With DFT-HSE06, we obtain for intermetallic Ca₃ZnAl₃In₂ (P-62m, No. 189) (remark: doubtful: it includes the strain energy of another functional's geometry) an energy of formation of -0.31 eV/atom.
With GAM, we obtain for SiTe₂F₅ (C2/m, No. 12) (remark: doubtful: it includes the strain energy of another functional's geometry) an energy of formation of -2.22 eV/atom.
With DFT-PBEsol, we obtain for Cu₂ZnGeTe₄ (I-4, No. 82) an energy of formation of -0.14 eV/atom.
With DFT-HSE06, we obtain for BaSrInGaAl₂ (Imm2, No. 44) an energy of formation of -0.40 eV/atom.
Calculations on HfNbO₄ (hafnium niobium oxide) (I-4m2, No. 119) with DFT-PBEsol yield an energy of formation of -2.97 eV/atom.
Calculations on intermetallic TiTaMo₂ (F-43m, No. 216) with RPA@r2SCAN yield an energy of formation of -0.04 eV/atom.
Calculations on CaMgSi2N4 (I-4) with SevenNet-0 (machine-learned potential) yield an energy of formation of -1.18 eV/atom.
Calculations on Mg4CdTe5 (I-4m2) with TM yield an energy of formation of -0.73 eV/atom.